DFT results

substitutional gallium (Ga_Si) near the interface in an amorphous SiO2-on-InGaZnO4 stack, both layers amorphous, 1.8 Å into the amorphous SiO2 from interface 2, at a site bonded to 4 O / HISS (remark: one site in one model; involves a charge at which the stack's own anions bond to each other; not converged with the cell's size; the same calculation in HSE06 missed its lab check) / E_t − E_v (+1/-1), a-InGaZnO4 1.36 eV
C on O's site with added H near the interface of amorphous Al2O3 on amorphous InGaZnO4, 1.2 Å into the amorphous InGaZnO4 from interface 1 / r2SCAN (remark: one site in one model; one charge is only metastable; the glass itself may hold the carrier; the passivant doesn't stay bonded at the defect; includes a wider rearrangement of the stack; its depth differs with its charge; the same calculation in HSE06 missed its lab check) / E_t − E_v (+5/+1), a-InGaZnO4 2.18 eV / E_t − E_v (+1/-1), a-InGaZnO4 2.37 eV